First-principles data

compound & symmetry & system & functional & remark & hole eff. mass (directional harmonic avg.) [m_e] \\
\hline
TaNa2CsTeSe3 & Cm & - & r2SCAN meta-GGA & - & 1.049 \\
AlRbSe2O8 & P-3m1 & at a pressure of 4 GPa & optB88-vdW & doubtful & 2.670 \\
Al4Ga3As6Sb & Imm2 & - & r2SCAN meta-GGA & - & 0.233 \\
B1 burnt lime & - & ε_biax = -2.4% in the (110) plane & GLLB-SC & - & 1.064 \\
Sc2Al3BN6 & R3 & - & SCAN+rVV10 & - & 3.134 \\
magnesium tungsten nitride (Mg3WN4) & C2/m & ε_biax = +0.5% in the (001) plane & mBJ & - & 0.957 \\
ordered Sc0.5In0.5N & P3m1 & - & r2SCAN meta-GGA & - & 0.572 \\
magnesium cadmium zinc sulfide (Mg4CdZnS6) & P2/m & at a pressure of 2 GPa & r2SCAN meta-GGA & - & 0.776 \\
silver hafnium nitride (AgHf2N3) & P-3m1 & - & r2SCAN meta-GGA & - & 1.045 \\
tin zirconium oxide (SnZrO3) & P4mm & -1% strain applied along the [110] axis & rSCAN & - & 0.531 \\
BaZrN2 & P4/nmm & -1.5% uniaxial strain along [001] & TASK & - & 0.617 \\
intermetallic TiRuAl2 & F-43m & - & vdW-DF-C09 & - & 0.610 \\